Calculated properties

Q: What does r²SCAN give for Pd5Te2 (C2/m)?
A: The energy width of the hyperbolic regime is 0.00 eV, the chroma is 4, the CIE 1976 lightness (L*) is 75, the redness (a*) is 3, the b* component in CIE L*a*b* color space is 2 and the smallest eigenvalue of the plasma frequency tensor is 3.15 eV.

Q: What does r²SCAN give for ScAu2 (I4/mmm)?
A: The energy width of the hyperbolic regime is 0.00 eV, the chroma is 6, the CIE 1976 lightness (L*) is 78, the redness (a*) is -5, the b* component in CIE L*a*b* color space is 4 and the smallest eigenvalue of the plasma frequency tensor is 4.17 eV.

Q: What does r²SCAN give for niobium selenide (NbSe5) (Cmcm)?
A: The energy width of the hyperbolic regime is 0.06 eV, the chroma is 8, the CIE 1976 lightness (L*) is 67, the redness (a*) is 1, the b* component in CIE L*a*b* color space is 8 and the smallest eigenvalue of the plasma frequency tensor is 0.78 eV.

Q: What does r²SCAN give for SnTi3C2 MAX phase?
A: The energy width of the hyperbolic regime is 0.00 eV, the chroma is 2, the CIE 1976 lightness (L*) is 75, the redness (a*) is -1, the b* component in CIE L*a*b* color space is 1 and the smallest eigenvalue of the plasma frequency tensor is 3.46 eV.

Task: estimate the r²SCAN result for C15b Ni4MgCa.
Answer: energy width of the hyperbolic regime 0.00 eV, chroma 10, CIE 1976 lightness (L*) 82.6, redness (a*) -2, b* component in CIE L*a*b* color space 10 and smallest eigenvalue of the plasma frequency tensor 3.36 eV

Q: What does r²SCAN give for intermetallic MgGa2 (P6/mmm)?
A: The energy width of the hyperbolic regime is 0.00 eV, the chroma is 3, the CIE 1976 lightness (L*) is 95, the redness (a*) is 1, the b* component in CIE L*a*b* color space is 3 and the smallest eigenvalue of the plasma frequency tensor is 9.62 eV.

Task: estimate the r2SCAN+rVV10 result for scandium nitride (Sc2N) (Fd-3m).
Answer: energy width of the hyperbolic regime 0.00 eV, chroma 23, CIE 1976 lightness (L*) 72, redness (a*) -8, b* component in CIE L*a*b* color space 21 and smallest eigenvalue of the plasma frequency tensor 3.04 eV

Task: estimate the r²SCAN result for intermetallic Mn5Ga (Cmmm).
Answer: energy width of the hyperbolic regime 0.00 eV, chroma 8, CIE 1976 lightness (L*) 73, redness (a*) -1, b* component in CIE L*a*b* color space 8 and smallest eigenvalue of the plasma frequency tensor 2.79 eV

Task: estimate the r²SCAN result for Sc4GeSe3 (I4/mmm).
Answer: energy width of the hyperbolic regime 0.00 eV, chroma 1, CIE 1976 lightness (L*) 65, redness (a*) -1, b* component in CIE L*a*b* color space 0.0 and smallest eigenvalue of the plasma frequency tensor 3.49 eV

Task: estimate the r2SCAN+D4 result for 1T-TiSe2 (P-3m1).
Answer: energy width of the hyperbolic regime 0.00 eV, chroma 18, CIE 1976 lightness (L*) 66, redness (a*) 15, b* component in CIE L*a*b* color space 10 and smallest eigenvalue of the plasma frequency tensor 0.53 eV

Q: What does r²SCAN give for intermetallic MgPdAu4 (C2/m)?
A: The energy width of the hyperbolic regime is 0.00 eV, the chroma is 7, the CIE 1976 lightness (L*) is 80, the redness (a*) is 4, the b* component in CIE L*a*b* color space is 6 and the smallest eigenvalue of the plasma frequency tensor is 6.56 eV.

Task: estimate the r²SCAN result for erbium manganese telluride (Er6MnTe2) (P-62m).
Answer: energy width of the hyperbolic regime 0.00 eV, chroma 5, CIE 1976 lightness (L*) 73, redness (a*) 1, b* component in CIE L*a*b* color space 5 and smallest eigenvalue of the plasma frequency tensor 1.47 eV